WSSe [P-6m2], -1% biaxial strain in the (0001) plane; LDA; hole mass (harmonic mean over directions) 0.799 m_e
C12H12Br4CuN2 [P-1], at 4 GPa; HSE06+D3(BJ); computed band gap 0.00 eV